According to r2SCAN+rVV10 + spin-orbit coupling, Cl on an outer site of N in free-standing monolayer MoSi2N4 (remark: such values missed their lab check) has a (-1/0) level relative to the valence band maximum of 1.43 eV, a (-1/0) level's depth below the conduction band minimum of 0.47 eV and an ε(0/-1) − E_vac of -4.04 eV.
At the ωB97X-D3(BJ) level, gaseous CF3CH2CH3 (name: 1,1,1-trifluoropropane) shows a ZPVE of 2.222 eV.
At the hybrid DFT (HSE06) level, an O vacancy with added H near the interface of SiO2 on 4H-SiC(11-20) (0.6 Å into the amorphous SiO2 from interface 1) (remark: one site in one model; the passivant doesn't stay bonded at the defect; this method missed its lab check) shows an isotropic C-13 HFC of the atom with the most spin, q = 0 of 104.3 MHz.
At the r2SCAN+rVV10 level, tricarbonyl(cycloheptatriene)molybdenum adsorbed on a full inhibitor layer of butylphosphonic acid (bound by BuPO3H2 + OH* → PC4H10O3* + H2O; 5.4 per nm²) on amorphous Al2O3 with 7.2×10¹⁴ OH/cm² (1.11 nm² cell) (remark: one patch of a glass that a learned potential made; the reference layer relaxed to a lower form; the slab has a lower form) shows an interatomic distance of the closest molecule–inhibitor hydrogen–hydrogen pair of 2.24 angstrom, a precursor Mo height above the top non-hydrogen atom of the undisturbed layer of 0.7 angstrom and a Bader charge of the adsorbate of -0.01 e.
According to PBE0-D3(BJ), gaseous GeCl3(dmae) (dmae: 2-dimethylaminoethoxo) has a molecular dipole moment of 7.07 D, a HOMO eigenvalue of -8.16 eV, a calculated ε_LUMO − ε_HOMO of 6.51 eV, an E_ZPE of 396.9 kJ mol⁻¹, a S⦵(298 K) of 471 J/(mol K) and a strongest infrared absorption peak, harmonic wavenumber of 1145 cm⁻¹.
According to r2SCAN+rVV10, adsorbed SiBr4 on clean CoSi2(111) with a Si–Co–Si triple layer as the outermost layer (coverage 0.91 per nm², intact) (remark: not checked against measurements; at best metastable, as a reacted form is lower in r2SCAN+rVV10) has an adsorption energy, defined as E(adsorbate/surface) − E(surface) − E(free adsorbate) of -0.51 eV.
At the rev-vdW-DF2 level, O adatom layer on Al3Sc(111) terminated by both Al and Sc atoms (1.16 nm² cell) (remark: not checked against measurements) shows an E_form per adsorbate (mean, 0.9 nm⁻², O2(g) reference) of -4.62 eV and an E_form per adsorbate (mean, 13.8 nm⁻², O2(g) reference) of -4.79 eV.
At the HSE06 on r2SCAN geometries level, an O atom (bonded to 3 In; 3.88 Å from the defect) at interstitial H (charge +1; as a hydroxyl; nearest metals In at 2.5 Å, In at 2.6 Å, In at 2.6 Å, In at 2.9 Å and In at 3.1 Å) in amorphous In-Ga-Zn oxide (In:Ga:Zn = 10:1:1) (remark: such values missed their lab check; a learned potential made the glass) shows a ¹⁷O QCC (C_Q) of -4.62 MHz.
At the DFT (r2SCAN) level, a suspended (100)-oriented film, 3.13 nm in thickness, of rhodium aluminide [Pm-3m] (21 atomic layers, both faces Al-terminated, 300 K, current along [011]) (remark: not checked against measurements; magnetic here, unlike the bulk, perhaps spuriously) shows a ballistic electrical conductance per unit width with a rigid -0.2 eV shift of the Fermi level of 16.1 G₀/nm, a ballistic electrical conductance per unit width with a rigid -0.1 eV shift of the Fermi level of 17.5 G₀/nm, a ballistic electrical conductance per unit width with a rigid +0.1 eV shift of the Fermi level of 20.1 G₀/nm and a ballistic electrical conductance per unit width with a rigid +0.2 eV shift of the Fermi level of 22.2 G₀/nm.
At the r2SCAN+rVV10 level, a freestanding (001)-oriented film of GeO2 in the α-PbO2 structure (Pbcn, 3 cation layers thick) (indexed on a 4.3 × 5.3 × 4.8 Å cell, bare) (remark: not checked against measurements; it may have no barrier to the lower form; only metastable) shows a mean d(M–O_2c) at the surface of 1.81 angstrom and an average Bader charge of 2-fold coordinated surface O of -1.22 e.
At the DFT (r2SCAN) level, a Ga atom (with a share of the trapped electrons; neighbours O at 1.85, 1.88 and 1.90 Å; nearest metal In at 2.64 Å; 1.59 Å from the defect) at an O vacancy (charge 0; the missing O was bonded to 1 In, 1 Ga and 1 Zn; nearest metals In at 1.4 Å, Ga at 1.6 Å, Zn at 2.3 Å, Zn at 2.8 Å and Zn at 3.0 Å) in amorphous InGaZnO4 (remark: not checked against measurements; a learned potential made the glass; with the core hole its sign may differ) shows an initial-state ΔBE(Ga 1s) vs. the Ga mean in the defect-free film of 0.18 eV and an initial-state Ga 1s core-level binding energy shift relative to the same atom in the defect-free structure of 0.38 eV.
According to r2SCAN+rVV10, one-layer-thick MoS2 with 0.7 × 10¹⁴ S atoms/cm² each replaced by 2 O (1.40 nm² cell) has a number of broken back bonds per cell of 0.0.
At the transition-state theory on ωB97M-V//r2SCAN+rVV10 level, the reaction O-H* + SiCl4 → O-SiCl3* + HCl (first ligand exchange) on a-SiO2 surface, OH coverage 4.1 nm⁻² (1.45 nm² cell) (remark: r2SCAN+rVV10 missed its lab check on barriers; one patch of a glass that a learned potential made) shows a log10 r (r in s⁻¹ per free site), from the gas phase at 1 Torr and 100 °C of -7.6, a log10 r (r in s⁻¹ per free site), from the gas phase at 1 Torr and 200 °C of -6.0, a log10 r (r in s⁻¹ per free site), from the gas phase at 1 Torr and 300 °C of -4.9, a log10 r (r in s⁻¹ per free site), from the gas phase at 1 Torr and 400 °C of -4.1, a log₁₀ of the first-order rate constant for reaction from the adsorbed state, in s⁻¹, at 100 °C of -4.7 and a log₁₀ of the first-order rate constant for reaction from the adsorbed state, in s⁻¹, at 200 °C of -1.4.
According to ωB97M-V//ωB97X-D3(BJ), the gas-phase dissociation BH3(OMe2) → BH2(OMe2) + H (remark: not checked against measurements) has a dissociation energy at 0 K of 4.40 eV.
At the DFT (r2SCAN) level, osmium on the tantalum sublattice at the γ_us configuration for (110) slip by 1/2[1-11] in tantalum [Im-3m] (remark: not checked against measurements) shows a segregation energy at the site closest to the fault plane (negative = bound) of 0.335 eV, a minimum segregation energy among sites near the fault, negative if attractive of 0.014 eV and a change in fault energy per 1% of sites, estimated for a dilute random solid solution of 20.6 mJ/m².
According to harmonic transition-state theory on rev-vdW-DF2, the reaction Rh(acac)(CO)2* → Rh(acac)(CO)* + CO* on Rh(111) (acac: acetylacetonate) (remark: this method missed its lab check on barriers) has a 200 °C forward rate constant, log10(k/s⁻¹) of 10.6, a 300 °C forward rate constant, log10(k/s⁻¹) of 11.0, a 400 °C forward rate constant, log10(k/s⁻¹) of 11.3, a 300 °C reverse rate constant per site at unit coverages, log10(k/s⁻¹) of 9.7 and a log10 of the reaction probability per gas-surface collision at 300 °C of 0.0.
At the r2SCAN+rVV10 level, the initially bare monoclinic HfO2 (-111) surface at a HF coverage of 10.7 nm⁻² (1.31 nm² cell) (remark: a rebuilt layer, which a real surface needn't reach) shows a mean Bader charge before modification of surface O bonded to 1 H of the added atoms of -1.32 e, a post-modification mean Bader charge of surface O bound to 1 added H of -1.31 e, a mean O–Hf back-bond length before modification, for back bonds that stay intact, surface O bonded to 1 of the added H of 2.095 angstrom and a post-modification average O–Hf back-bond distance (unbroken bonds) at surface O sites with 1 added H of 2.175 angstrom.
According to transition-state theory on ωB97M-V//r2SCAN+rVV10, the reaction Ru(acac)2(CO)2 → Ru(acac)(CO)2* + acac* (Ru(acac)2(CO)2 = bis(acetylacetonato)dicarbonylruthenium) on amorphous Ta2O5 with 4.7×10¹⁴ OH/cm² (1.27 nm² cell, gas at 10 Pa) (remark: r2SCAN+rVV10 missed its lab check on sticking probabilities; crowded by its periodic images; from a constrained structure, not a true saddle; one patch of a glass that a learned potential made; the product can fall back, so it assumes a further step that takes 1 s; the slab has a lower form; with estimated vibrations) has a log10 of the net rate per site in s⁻¹ at 150 °C, ignoring competing reactions of -15.1, a log10 of the net rate per site in s⁻¹ at 250 °C, ignoring competing reactions of -12.9, a log10 of the net rate per site in s⁻¹ at 350 °C, ignoring competing reactions of -13.5 and a log10 of the net rate per site in s⁻¹ at 450 °C, ignoring competing reactions of -14.0.
At the hybrid DFT (HSE06) level, near-interfacial V_O with a neighboring 2 O → 2 N substitution in the a-SiO2/a-InGaZnO4 stack (model 2) (0.4 Å into the amorphous SiO2 from interface 1) (remark: one site in one model; one charge is only metastable; includes a wider rearrangement of the stack; this method missed its lab check) shows an ε(0/-1) − E_VBM, a-InGaZnO4 of 4.64 eV and an ε(0/-2) − E_VBM, a-InGaZnO4 of 3.74 eV.
According to HSE06 on r2SCAN geometries, an H atom (neighbours Zn at 1.75 Å (which has 3 O), In at 1.93 Å (5 O); nearest O at 2.81 and 2.90 Å) at an O vacancy holding one H (charge +1; as H on metal; the missing O was bonded to 1 In and 2 Zn; nearest metals Zn at 1.8 Å, In at 2.0 Å, Zn at 3.0 Å, Zn at 3.1 Å and Ga at 3.1 Å) in non-crystalline In–Ga–Zn oxide with [In]:[Ga]:[Zn] = 1:1:4 (remark: such values missed their lab check, which had only other elements; a learned potential made the glass) has a quadrupolar coupling C_Q(²H) of 0.063 MHz and an electric field gradient asymmetry parameter of 0.11.
At the r2SCAN+rVV10 level, ordinary In–O bond in the vicinity of the interface of amorphous Al2O3 on amorphous In3GaZn2O8 (3.3 Å into the amorphous In3GaZn2O8 from interface 2, total charge 0, reaction: In-O + H2 → In-H + H-O) (remark: one path at one site in one model; the bonds that change differ from those named; an end point may not be fully relaxed; the path dips below its end; not checked against measurements) shows a final-state energy relative to the isolated neutral site and gas-phase H2 of 0.43 eV.
According to RPBE on r2SCAN geometries, Ni in an interstitial position (Ni(i)) in diniobium nitride [P-31m] (remark: not checked against measurements) has an impurity formation energy of Ni with μ_Ni = E_bulk(Ni) of 3.15 eV.
According to rev-vdW-DF2, the reaction CF3C(O)CCOH* → CF3C(O)CCO* + H* on Ir(211) has an oxygen-hydrogen distance in the activated complex (bond being broken) of 1.33 angstrom, a TS imaginary mode frequency with a frozen slab (absolute value) of 1155 cm⁻¹, a total net Bader charge of the adsorbed species in the TS geometry of -0.57 e and a ΔE_ZPE‡ for the forward reaction of -0.20 eV.
According to r2SCAN+rVV10, Hf0.5Zr0.5O2 (polar orthorhombic, No. 29) doped with Gd and Ta on 3.12% and 3.12% of the cation sites respectively (stress-free, one quasi-random Hf15Zr15GdTaO64 cell, lowest unconstrained path found for polarization reversal in 32 formula units) (remark: not checked against measurements) has a switching barrier E_b of 51.1 meV per formula unit.
According to hybrid DFT (HSE06), an N atom (bonded to 2 Si at 1.70 to 1.72 Å and 1 Al at 1.85 Å; 1.0 Å into the amorphous Si3N4 from the interface at the metal face (0001) of Al0.25Ga0.75N) in a stack of Si3N4 on the polar faces of Al0.25Ga0.75N (remark: one small model of the interface) has a N IAO charge (ground state) of -1.13 e.
At the LAK on r2SCAN geometries level, InP (space group F-43m) doped with Ge to 1.2×10²¹ cm⁻³ (6.25% substitution of P) (periodic array of neutral dopants, at the undoped r2SCAN+rVV10 lattice, no spin-orbit coupling) (remark: not checked against measurements) shows an unfolded spectral weight at the Fermi wave vector k_F of 58 %, a Ge-projected weight of the band at E_F of 17 % and a Fermi-surface band character from the original atom on the dopant site, before substitution of 4.6 %.
At the ωB97M-V//ωB97X-D3(BJ) level, the ionizing collision of an electron with a free GaFCl molecule producing GaCl + F⁺ + 2e (remark: not checked against measurements) shows an E_th (thermochemical, 0 K) of 20.44 eV.
At the HSE06+D3(BJ) level, a near-interface O dangling-bond defect (O bonded to two Al) with additional H in a-Al2O3/monolayer MoS2 (2.1 Å into the amorphous Al2O3 from interface 2) (remark: one site in one model) shows a net spin magnetic moment in charge state 0 of 0.00 μ_B.
According to DFT (r2SCAN), a Si vacancy with added H near the interface of HfO2/SiO2 on Si0.75Ge0.25(001) strained to Si (3.1 Å into the Si0.75Ge0.25 from interface 1, the upper (001) face of Si0.75Ge0.25 against SiO2) (remark: one site in one model; the defect moves or rebonds away from this site; an unsure charge correction; not checked against measurements) has a defect passivation energy with a reservoir of H2 molecules and a mid-gap Fermi level in Si0.75Ge0.25 (negative for an exothermic reaction) of 3.23 eV.
According to DFT (r2SCAN), the 90-degree Shockley partial in carbon [Fd-3m] (Burgers vector 1/6⟨112⟩, line along ⟨110⟩, glide plane (111), core structure: glide set, with the double-period reconstruction, dipole array with cores 12 Å apart) (remark: not checked against measurements) has a length of the most compressed or shortest C-C bond at the core of 1.48 angstrom and a max. C-C bond length (dislocation core) of 1.71 angstrom.
At the DFT (r2SCAN) level, an O atom (bonded to 2 In and 1 Ga; 3.81 Å from the defect) at an O vacancy holding one H (charge +1; as H on metal; the missing O was bonded to 1 In and 2 Ga; nearest metals Ga at 1.9 Å, Ga at 1.9 Å, In at 2.7 Å, Zn at 3.4 Å and In at 3.5 Å) in non-crystalline In–Ga–Zn oxide with [In]:[Ga]:[Zn] = 1:3:2 (remark: such values missed their lab check; a learned potential made the glass) shows a ¹⁷O QCC (C_Q) of 5.89 MHz and an electric field gradient asymmetry parameter of 0.36.
At the harmonic transition-state theory on RPBE//rev-vdW-DF2 level, Ti(HI)NI2(ads) → TiNI2(ads) + HI(ads) on mixed-terminated (N/Ti) TiN(100) (remark: a bond is so stretched that an adsorbate may be little more than its pieces) shows a 200 °C forward rate constant, log10(k/s⁻¹) of 10.3, a 300 °C forward rate constant, log10(k/s⁻¹) of 10.6 and a 400 °C forward rate constant, log10(k/s⁻¹) of 10.9.